Computed values

r2SCAN meta-GGA predicts that hydrogen at an interstitial site in TiNb₂B₆ in #191 has a binding energy Eb of one inserted H atom of -1.87 eV and a ΔV on adding one H atom of 2.2 Å3.
r2SCAN meta-GGA predicts that La₂CuAlO₆ in #148 has a bulk modulus B of 182 GPa.
r2SCAN meta-GGA gives the (101) surface of CaSiAs2 in I-42d (remark: perhaps lowered by a distortion) an E_surf of 0.74 J m-2.
r2SCAN+rVV10 gives ordered Na₁.₅Li₁.₅Sb in #164 a shear modulus G of 20 GPa and a Young's modulus (Y) of 48 GPa.
r2SCAN meta-GGA gives Ba₃Ti₃O₆(BO₃)₂ in #157 a ρ_calc of 4.95 g/cm3 and a cohesive energy of the solid of 6.55 eV/atom.
r2SCANh gives PtCd₁₅Ge₈Si₈P₃₂ in #81 an E_form of -0.24 eV/atom.
r2SCANh predicts that Mn₃Si in #139 has a largest local moment of 4.02 Bohr magnetons and a spontaneous magnetization of 0.63 T. In experiments on Mn3Si (Heusler type, Fm-3m), the ordered moment is 2 μB (for Mn, Mn I site, approximate).
r2SCAN+rVV10 predicts that KSc₃O₅ in #12 has a ρ_calc of 3.27 g/cm3, an energy above the convex hull of competing phases of 82 meV/atom and a cohesive energy of the solid of 6.55 eV/atom.
r2SCAN meta-GGA gives the (100) surface of Li2PdAl in P42/mmc a work function φ of 2.77 eV.
r2SCAN+U predicts that VMoO₅ in #12 (remark: the magnetic order is undecided) has a net magnetization of 0.14 μ_B/atom.
r2SCAN meta-GGA predicts that SiO2 in I-42d has a calculated energy gap of 6.23 eV. As measured, SiO2 (quartz, P3121) has a band gap of 9.0 eV (approximate).
r2SCAN+U gives MnFeTiSb2(PO4)6 in P1 (remark: the magnetic order is undecided) a largest local moment of 4.36 Bohr magnetons, a spontaneous magnetization of 0.24 T and a lowest energy among non-FM spin configurations, referenced to FM of -1 meV per magnetic atom.
r2SCAN+rVV10 gives SrY2Al2Ge2Te3 in Cm a net magnetization of 0.00 μ_B/atom.
r2SCAN meta-GGA predicts that Rb₄Fe₁₆GeTe₁₉ in #5 has a volume per atom of 30.2 Å³/atom.
r2SCAN meta-GGA gives the (110) surface of Zn2Ge3O8 in Pmn21 an E_surf of 1.15 J m-2.
r2SCAN meta-GGA gives Sc₂Ga₄O₉ in #12 a calculated energy gap of 3.62 eV.
DFT (PBEsol) predicts that WC-type MoN in P-6m2 has a net magnetization of 0.00 μ_B/atom.
r2SCAN meta-GGA gives Sr₅Ta₄O₁₅ in #165 an E_form of -3.33 eV/atom.
r2SCAN meta-GGA gives Sr₆Hf₄Ti₅O₂₄ in #8 a shear modulus G of 72 GPa and a Young's modulus (Y) of 188 GPa.
the study of doping limits (r2SCAN+rVV10, against HSE06's band edges) predicts that SnGe2Si2 in C2/m has a p-type Fermi-level pinning energy above the valence-band maximum of -1.91 eV and an n-type Fermi-level pinning position below the conduction band edge of 0.04 eV.
r2SCAN meta-GGA predicts that the (10-10) surface of PdW2N3 in P-6m2 has an E_surf of 2.44 J m-2.
DFT-LDA gives TiNb₁₀VB₂₄ in #187 (compare: mixture) a volume in the local-density approximation of 8.76 Å³/atom, a LDA-calculated formation enthalpy ΔHf at 0 K of -0.812 eV/atom and a largest magnetic moment on any atom from DFT-LDA of 0.00 Bohr magnetons.
r2SCAN meta-GGA gives a (110)-oriented surface of β-Bi₂Ti₄O₁₁ an ionization potential of 6.38 eV.
r2SCAN meta-GGA gives a (301̄)-oriented surface of Sc₂Zr₃CoNi₄Sn₅ in #5 an E_surf of 1.70 J m-2.
r2SCAN+D4 predicts that Lu₂YC in #164 has a ρ_calc of 7.97 g/cm3, an energy above the convex hull of competing phases of 18 meV/atom and a total DOS at the Fermi energy of 0.57 per eV per atom.
HSE06 with spin-orbit coupling where it matters, at 300 K gives Ba₂MgSi₂O₇ in #113 a conduction-band DOS effective mass from HSE06 of 0.48 m_0.
HSEsol gives Sr₂InGaO₅ in #46 a volume per atom of 14.2 Å³/atom.
r2SCAN meta-GGA predicts that AlN in #225 has a ρ_calc of 4.14 g/cm3, an energy above the convex hull of competing phases of 169 meV/atom and a cohesive energy of the solid of 5.65 eV/atom. When AlN (P63mc) is measured, the density is 3.24 g/cm³ and the cohesive energy is 1113 kJ/mol (heats of formation).
HSEsol gives ordered Cs₁.₈₇₅Na₀.₁₂₅PdI₂Cl₄ in #44 a calculated energy gap of 1.95 eV.
r2SCAN meta-GGA predicts that Ni15OsIr2Zn2 in R-3m has a volume per atom of 11.4 Å³/atom.
r2SCAN meta-GGA gives Co₂SiP in #11 a volume per atom of 11.4 Å³/atom.
r2SCAN+rVV10 predicts that stannite Ag₂CdGeSe₄ has a shear modulus G of 12 GPa and a Young's modulus (Y) of 34 GPa.